[PBEsol] Fe-doped polar orthorhombic ZrO2 (Pca2₁) with Fe on 18.8% of cation sites and charge-compensating vacancies on 4.69% of O sites, fully relaxed, one Zr26Fe6O61 SQS, uniform switching through the tetragonal P4_2/nmc structure (remark: the same calculation in r2SCAN+rVV10 missed its lab check; includes an atom's hop to another site; probably an upper bound; an electronic state is unsure; real films switch at far lower fields): intrinsic coercive field from the path's steepest slope (forward) = 7.5 MV/cm, intrinsic coercive field from the path's steepest slope (backward) = 17.9 MV/cm